First-principles data

## Gd1 I6 La1 (space group R-3)
r²SCAN+rVV10 results
net magnetization: 0.88 μ_B/atom